Simulation summary

hexagonal AuAg [P6̄m2, hexagonal], (112̄0)-oriented surface, 8.6 Å film by DFT-PBEsol → DOS within ~0.2 eV of E_F 0.368 states/eV per atom
tetragonal Cs₂SeF₂Cl₄ [I4/mmm, tetragonal], neutral interstitial Cl, 36-atom cell, from the pure elements by DFT (LDA) (remark: doubtful: it includes the strain energy of another functional's geometry) → defect formation enthalpy ΔH_f 0.11 eV
orthorhombic MgHg₂S₃ [Cmc2₁, orthorhombic], (100)-oriented surface, 18.4 Å film by N12 → valence band maximum below the vacuum level 5.83 eV
trigonal W₂TiMoTe₈ [P3m1, trigonal], Sb atom occupying a Te lattice site (site 8 of 8), 1 in 24 by DFT (r2SCAN) → DOS within ~0.4 eV of E_F 0.318 states/eV per atom
TiMnFe2Ir2Al2 [P-4m2], neutral Ti vacancy, 32-atom cell by DFT-PBEsol (remark: doubtful) → DOS within ~0.4 eV of E_F 0.566 states/eV per atom, spin polarization near the Fermi level 56.77 %, total magnetic moment per cell 8.119 Bohr magnetons, highest spin moment of any atom 2.547 Bohr magnetons
La3CoGa3Ge2 [P31m], neutral Ga interstitial, 27-atom cell, from the pure elements by hybrid DFT (HSE06) (remark: doubtful: it includes the strain energy of another functional's geometry) → defect formation enthalpy ΔH_f 0.83 eV
tetragonal RbAgBr₃ [I4/m, tetragonal] by TM → DOS within ~0.4 eV of E_F 0.246 states/eV per atom
monoclinic RhAu₃Cu₄ [C2/m, monoclinic], (100)-oriented surface, 8.0 Å film by PET-MAD-S 1.6 (machine-learned potential) → specific surface energy 1.56 J/m²
orthorhombic ordered Rb₀.₅Cs₀.₅Au₂As₀.₂₅P₀.₇₅ [C222, orthorhombic] by DFT (r2SCAN) (remark: doubtful) → electron band mass 0.30 mₑ
Hf4AlP [P4/mcc], (101) surface, 8.2 Å film by DFT (r2SCAN) → mean distance to the closest neighbouring atom 2.662 Å, slab thickness between the outermost nuclei 6.747 Å, shortest interatomic distance 2.576 Å
UO2F2, H substituting for F in a sheet, 1 in 14 by DFT-PBEsol → E_vac − E_CBM 6.50 eV
Mg4PdAu2, (0001) film, about 15 Å thick (on the ordered crystal's own axes), with Al for the outermost Mg by rMS-RPBEl → DOS within ~0.2 eV of E_F 0.302 states/eV per atom
orthorhombic MgLa₂Ir₄Si₃ [C222, orthorhombic], Ni atom occupying an Ir lattice site (site 2 of 3), 1 in 12 by DFT-PBEsol → ΔE_sub 0.96 eV
monoclinic CsAgTeS₃ [P2₁/c, monoclinic], Cd atom occupying an Ag lattice site, 1 in 4 by DFT (r2SCAN) → unit cell dimension a 7.843 Å, cell length b 11.05 Å, c lattice constant 8.793 Å, mean distance between the dopant and its 4 nearest neighbours 2.559 Å, relative change in volume per atom 0.311 %
Ir12CoNi2 [I4/m] by PET-OMat-S (machine-learned potential) → elastic constant C44 202.5 GPa, ω_max(Γ) of the simulation cell 213.0 cm⁻¹, mixing enthalpy with respect to I4/m Ir₄Ni and I4/m Ir₄Co -0.844 meV/atom, Hill-averaged Poisson ratio 0.261, longitudinal wave velocity of the polycrystalline aggregate 5.147 km/s, shear sound speed (polycrystalline) 2.926 km/s
BiAlTe3 [P21/m], (001) surface, 21.4 Å film by DFT-PBEsol → specific surface energy 0.35 J/m²